Si dangling bond (backed by two Si and one O) with As in place of the Si near the interface of SiO2 on Si0.75Ge0.25(001) strained to Si, distance from interface 2 into the Si₀.₇₅Ge₀.₂₅: 0.8 Å; hybrid DFT (HSE06) (remark: one site in one model); net spin moment (charge state -2) 0.00 μB; length of the As atom's shortest bond, to Si (charge state -2) 2.302 Å; intrinsic atomic orbital (IAO) charge of the As atom (charge state -2) -0.37 e
single Ge vacancy in the near-interface region of SiO₂ on (001)-oriented Ge, depth 4.9 Å in Ge (interface 1), site coordinated by 4 Ge; hybrid DFT (HSE06) (remark: one site in one model); net spin moment (charge state 0) 0.00 μB; shortest distance across the vacancy, Ge-Ge (charge state 0) 3.08 Å